DFT results

tantalum niobium carbide TaNbC₂ in #123, (110) slab, 4.4 Å slab
functional: PBEsol
density of states within about 0.2 eV of the Fermi level: 0.393 states/eV per atom

intermetallic CaMg(100) slab in #65, 7.8 Å slab
functional: PBE
density of states within about 0.2 eV of the Fermi level: 0.958 states/eV per atom

LaCuAl3 in I4mm, (100) surface, 6.4 Å film
functional: PBEsol
density of states within about 0.2 eV of the Fermi level: 0.670 states/eV per atom

tungsten molybdenum carbide WMoC₂ in #44, (100) slab, 7.3 Å slab
functional: PBE
density of states within about 0.2 eV of the Fermi level: 0.403 states/eV per atom

Al₂CuN₄Si(112̄0) slab in #187, 7.9 Å slab
functional: PBEsol
density of states within about 0.2 eV of the Fermi level: 0.182 states/eV per atom

magnesium silver nitride MgAgN in #62, (010) slab, 5.4 Å slab
functional: RPBE
remark: doubtful
density of states within about 0.2 eV of the Fermi level: 0.289 states/eV per atom

intermetallic RuNi in #166
functional: r2SCAN
density of states within about 0.2 eV of the Fermi level: 1.223 states/eV per atom
mean Fermi velocity: 3.964 10⁵ m/s

cobalt copper oxide CoCuO₄ in #65
functional: PBEsol
density of states within about 0.2 eV of the Fermi level: 0.710 states/eV per atom
spin polarisation near the Fermi level: -16.70 %
largest spin moment on one atom: 0.906 μB